Computed values

- bare noncrystalline Al₂O₃, MoCl5 adsorbed, 1.11 nm² cell, gas at 10 Pa: transition-state theory on optB88-vdW//r2SCAN+rVV10 (remark: not checked against measurements; one patch of a glass that a learned potential made; the adsorbed molecule has a nearly broken bond) log10(θ) at adsorption-desorption equilibrium for the intact molecule, 250 °C, reactions ignored 0.0
- F-exchanged α-cristobalite SiO₂(101) (initially 4.9 single silanols per nm², 2.5 OH per nm² replaced by F), 1.63 nm² cell: r2SCAN+rVV10 change in the vacuum level from the unmodified surface, with potentials aligned deep in the slab 0.41 eV
- gaseous BMe2(OSiH3)⁺, doublet, cation of: dimethyl(siloxy)borane: ωB97X-D3(BJ) min. B-C distance (centre to ligand) 1.635 Å, longest B(center)–C(ligand) distance 1.687 Å, B–O distance 1.273 Å, C–B–C angle 107 °, smallest carbon–boron–oxygen angle 124 °, maximum bond angle θ(C-B-O) 130 °
- V_O with 2 added H near the a-Al₂O₃/a-InGa₃Zn₂O₈ interface, 1.2 Å into the amorphous Al2O3 from interface 1: TASK (remark: one site in one model; the passivant doesn't stay bonded at the defect; includes a wider rearrangement of the stack; its depth differs with its charge; the same calculation in HSE06 missed its lab check) +4/+2 trap level above the valence band edge of amorphous InGa₃Zn₂O₈ 1.48 eV
- a-InGaZnO₄ cooled at a rate of 270 × 10¹² K/s, O atom (bonded to 1 In, 2 Ga and 1 Zn; 3.82 Å from the defect) at interstitial H (charge -1; as H on metal; nearest metals Zn at 1.7 Å, In at 1.8 Å, Ga at 2.5 Å, Zn at 3.3 Å and Zn at 3.3 Å): r²SCAN (remark: not checked against measurements; a learned potential made the glass; usually not the lowest form at this charge; without the cell's charged background, about 0.2 eV higher per unit of positive charge; with the core hole its sign may differ) initial-state oxygen 1s core-electron binding energy minus its mean value in the film without defects 0.51 eV, O 1s binding energy shift in the initial-state approximation, relative to the same atom without the defect 0.22 eV
- C–Ca pair (neutral atoms, isolated), lowest electronic state found, head-on collision, by centre-of-mass energy: scalar-relativistic LDA (remark: not checked against measurements) internuclear separation at closest approach for E = 1000 eV 0.3201 Å, internuclear separation at closest approach for E = 3000 eV 0.1919 Å
- monoclinic P21/c phase of HfO₂ with 12.5% substitutional V on the cation sublattice, compensated by vacancies on 3.12% of the same sublattice, stress-free, one quasi-random Hf27V4O64 cell: r2SCAN+rVV10 (remark: not checked against measurements) average high-frequency dielectric constant ε∞ 4.86
- elementary step CH₂OH* → HCHO* + H* at the Al/Ir-terminated (110) surface of IrAl: harmonic transition-state theory on rev-vdW-DF2 (remark: this method missed its lab check on barriers) log10 kf(200 °C) in s⁻¹ 9.6, log10 kf(300 °C) in s⁻¹ 10.1, log10 kf(400 °C) in s⁻¹ 10.5, common logarithm of the rate constant of the back reaction in s⁻¹ per site, at 300 °C and unit coverages 5.9
- BaMg2 [P63/mmc], r2SCAN structure: r2SCAN with spin–orbit coupling ρ₀λ product along a (constant mean free path approximation) 18.2 ×10⁻¹⁶ Ω m², resistivity–mean free path product for transport along c, constant-λ approximation 57.8 ×10⁻¹⁶ Ω m², resistivity scaling figure of merit ρλ (constant-λ approximation, from orientation-averaged σ) 23.6 ×10⁻¹⁶ Ω m²
- ScHCp2 adsorbed on Al/Sc-terminated Al3Sc(111): optB88-vdW//rev-vdW-DF2 (remark: the same calculation in rev-vdW-DF2 missed its lab check) formation energy E_f with respect to solid scandium and gaseous CH₄ and H₂ 7.47 eV
- W [Im-3m], free-standing 0.67 nm thick (110) film, 3 atomic layers, with 7 H atoms/nm² adsorbed in an ordered layer on the top face: r²SCAN electronic density of states D(EF) per atom of the conducting material 0.738 states/(eV atom)
- P42/nmc tetragonal ZrO₂, Gd on 6.25% of cation sites, compensating O vacancies on 1.56% of O sites, clamped to the polar phase's (111) plane at +3% biaxial strain, in its own lowest orientation, one quasi-random Zr30Gd2O63 cell: r2SCAN+rVV10 (remark: not checked against measurements; the tetragonal cell is distorted, and is tetragonal only on average) shortest cell edge in the pseudocubic setting 5.156 Å, intermediate pseudo-cubic cell parameter 5.162 Å, max(apc, bpc, cpc) 5.276 Å
- near-surface N out-diffusion in Rh(111), 1.8 N atoms/nm², from its most stable site 2.15 to 4.3 Å deep to that up to 2.15 Å deep: BEEF-vdW + harmonic transition-state theory on rescaled rev-vdW-DF2 geometries and vibrations log₁₀ rate constant (s⁻¹) at 200 °C -4.2, log₁₀ rate constant (s⁻¹) at 300 °C -1.2, log₁₀ rate constant (s⁻¹) at 400 °C 0.9
- (0001)-oriented β-Si₃N₄ capped with F and NH at respective areal densities of 6.0 and 6.0 per nm², etch step (*N)2(*NH)SiF + HF(g) + HF(g) → (*N)2SiF2···*NH2 + HF(g) (HF adding across the Si-N back bond (to *NH), with a second HF as the proton's relay), 1.50 nm² cell: HSE06-D3(BJ)//r2SCAN+rVV10 with a CCSD(T) cluster correction (remark: not checked against measurements) co-adsorption energy of the two reactant molecules (negative if bound) -0.62 eV, energy of the separated products relative to the separated reactants 0.34 eV, reaction energy from separated reactants to adsorbed products 0.05 eV, E_des of the gaseous product 0.29 eV
- OH_ads → H_ads + O_ads on O-precovered Mo(110), with 10.7 × 10^14 O atoms/cm² already on the surface, 1.12 nm² cell: r2SCAN+rVV10//rev-vdW-DF2 (remark: the same calculation in rev-vdW-DF2 missed its lab check on clean surfaces' barriers; the layer rearranges into a lower form than its reference; the layer has a lower arrangement that the search missed) activation barrier for the back reaction starting from separately adsorbed products 1.83 eV
- bare Cu(111), reaction Ru(tmm)(CO)3 → Ru(CO)3* + tmm* (Ru(tmm)(CO)3 = tricarbonyl(trimethylenemethane)ruthenium) at a full inhibitor layer of hexanethiol (bound by HexSH → C6H13S* + ½ H2; 6.1 per nm²), 1.48 nm² cell: optB88-vdW//r2SCAN+rVV10 (remark: not checked against measurements; from a constrained structure, not a true saddle; the inhibitors move aside, over an unknown barrier) saddle-point energy relative to the isolated reactants 7.84 eV, activation energy Ea referenced to the adsorbed state 8.21 eV, ETS(inhibited) − ETS(uninhibited), each at its best site 7.95 eV
- gaseous Si(NH2)3⁻, singlet, anion of: triamidosilicon: ωB97X-D3(BJ) E_ZPE 2.105 eV
- gaseous SbMe2(OEt): PBE0-D3(BJ) dipole moment μ 0.98 D, E(HOMO) -6.61 eV, calculated H-L gap 6.09 eV, E_ZPE 373.3 kJ mol⁻¹, S° at T = 298 K 419 J/(mol K), calculated harmonic wavenumber of the strongest IR absorption band 1139 cm-1
- the CsCl-type RuSi(110) / 6.7 F atoms per nm² / CsCl-type RuSi(110) junction, listed from the bottom up, close-packed rows parallel: PBEsol + Landauer transport (remark: the same calculation in r2SCAN missed its lab check on sharp joins of pure metals; an idealized interface; a lower structure may exist) resistance-area product 6.15 fΩ m², mean electron reflection probability 73.7 %, Landauer conductance per unit area 0.1197 ×10¹⁵ S/m²
- reaction SiH₂I(a) → SiH₂(a) + I(a) on δ-Ni₂Si(100), Ni termination, b < a < c axis convention: rev-vdW-DF2 r(Si···I) of the scissile bond in the transition structure 3.85 Å, absolute value of the transition-state imaginary frequency, frozen slab 54 cm-1, net Bader charge on the adsorbate in the activated complex 0.00 e, ZPE correction to the forward barrier -0.04 eV
- gas-phase reaction LiI → Li + I: PBE0-D3(BJ) Li-I internuclear distance to the outgoing ligand in the undissociated reactant 2.391 Å, total bond order to the leaving ligand (Wiberg-Mayer analysis) 0.41, relaxed force constant of the breaking bond 97 N/m, Bader charge of the leaving ligand in the reactant -0.91 e, vertical bond dissociation energy, electronic energy only 359 kJ mol⁻¹
- clean Ge(001)-(2×1) surface, εxx = εyy = +1.5%, reaction PH3(g) → PH2* + H* (dissociative adsorption) at the two atoms of one dimer (bare Ge and bare Ge), 2.64 nm² cell: rev-vdW-DF2//r2SCAN+rVV10 (remark: r2SCAN+rVV10 missed its lab check on barriers) Ea (relative to the adsorbed state) 0.86 eV, energy of the transition state above the separated reactants 0.03 eV, activation energy for the back reaction 1.24 eV
- amorphous 3:1:2 indium-gallium-zinc oxide, H on metal at an O vacancy holding one H (charge -1; with two electrons trapped on metals): r²SCAN (remark: such values missed their lab check, which had only other elements; a learned potential made the glass; most sites may ionize in a larger cell; some sites include a lasting rearrangement of the glass; most sites are probably less stable than at charge +1) absolute ²H quadrupole coupling constant C_Q, averaged over 10 sites 0.060 MHz, min. absolute ²H QCC (C_Q, 10 sites) 0.037 MHz, highest absolute value of C_Q(²H) across 10 sites 0.087 MHz, site-to-site variation in the absolute ²H quadrupole coupling constant C_Q (1σ, 10 sites) 0.017 MHz, size of the quadrupole coupling C_Q of ²H (mean over the 3 sites where it's bonded to 2 In) 0.051 MHz, size of the quadrupole coupling C_Q of ²H (mean over the 3 sites where it's bonded to 1 In and 1 Zn) 0.071 MHz
- GaN (gallium nitride), fluorine interstitial, charge -1, C3v symmetry, local vibrational mode: the 4th highest of 4 found about its light atoms, in a phonon gap: r²SCAN (remark: its lab check passed, but had no case like this; further local modes may be missing) vibrational frequency in the harmonic approximation 388 cm-1
- dissociative ionization of gas-phase TiCl₄(CO) by electron impact to give TiCl₃(CO)⁺ + Cl + 2e⁻: ωB97M-V//ωB97X-D3(BJ) (remark: not checked against measurements) thermochemical threshold at 0 K 11.44 eV
- biaxially strained Cl-covered Si(001)-(2×1), ε = −3.0%, reaction H(g) + Cl* → HCl(g) (abstraction by a radical) at a surface Si atom, 2.22 nm² cell: HSE06-D3(BJ)//r2SCAN+rVV10 with a ωB97M-V cluster correction (remark: not checked against measurements) reactant adsorption energy (negative if bound) 0.01 eV, overall reaction energy, from separated reactants to separated products -0.30 eV, reaction energy from separated reactants to adsorbed products, before desorption -0.51 eV, desorption energy of the volatile product 0.22 eV
- rutile TiO₂ with 2 Ti replaced by Ga and 1 oxygen vacancy in a supercell of 8 formula units, lowest arrangement found, (110) film clamped to the lattice of MoO2, space group P1, the ideal rutile cell's axes a ≤ b: PBEsol (remark: the same calculation in r2SCAN+rVV10 missed its lab check; for one orientation of the dopants; the cell is polar, so this may be a frozen ferroelectric's response; r2SCAN+rVV10 missed a lab check of how strain shifts anatase's soft mode; undoped rutile TiO2 comes out much too soft) soft-mode wavenumber along a 48 cm-1, soft-mode frequency ωs in the b direction 48 cm-1, ω_soft (E ∥ c) 319 cm-1, fractional soft-mode contribution to ε_ion along a 0.29, fraction of the b-axis ionic permittivity due to the soft mode 0.37, Δε_soft/ε_ion along c 0.16
- (001)-oriented SnF₄ surface, reaction Sn* + 4 F* + 4 SiCl4(g) → Sn vacancy + SnCl4(g) + 4 SiFCl3(g) at a top Sn atom (originally bonded to 6 F), 1.65 nm² cell: RPBE//r2SCAN+rVV10 (remark: r2SCAN+rVV10 missed its lab check on which materials etch) energy change of the overall reaction per etched atom -1.74 eV
- electron-induced dipolar dissociation of gaseous CFClI into Cl⁻ and CFI⁺: ωB97M-V//ωB97X-D3(BJ) (remark: not checked against measurements) thermochemical threshold at 0 K 8.46 eV
- amorphous-phase SrTiO₃, reaction Sr-O + H2O → Sr-OH + H-O of one molecule with one Sr-O bond, at one 2.65 Å bond picked as typical, with the attacked Sr bonded to 7 O, and the leaving O to 1 Ti and 3 Sr at angles of 101°, 116° and 125° to the bond: r2SCAN+rVV10 (remark: a learned potential made the glass) calculated band gap Eg at Γ of the pristine host (no molecule present) 3.28 eV, calculated Γ–Γ gap of the periodic cell at the reactant-complex geometry 3.24 eV, calculated zone-centre energy gap of the cell at the product geometry 3.21 eV
- hydroxylated monoclinic ZrO2(-111), with 4.5 bridging OH per nm², reaction O-H* + MoOF4 → O-MoOF3* + HF, 1.33 nm² cell, gas at 10 Pa: transition-state theory on rev-vdW-DF2//r2SCAN+rVV10 (remark: not checked against measurements; other bonds change too) Ea,des of the gaseous product at 250 °C (Arrhenius) 0.74 eV, log10 k_des (k_des in s⁻¹) for the gaseous product at 250 °C 8.7
- MgO (magnesium oxide), nitrogen at the oxygen position complexed with an oxygen vacancy, charge +1, atom: N with 6 Mg at 2.03 to 2.14 Å, part of the defect: r2SCAN ΔSCF (remark: such values missed their lab check) N 1s core-level binding energy shift relative to substitutional N on the O site in charge state -1 1.18 eV, initial-state N 1s binding-energy shift with respect to the N_O defect with charge -1 1.57 eV, core-hole screening contribution to the N 1s binding-energy shift with respect to substitutional N_O with charge -1 -0.39 eV